DFT results

Cd3SnTe4 in No. 121 | PBEsol | volume: 36.8 Å³ per atom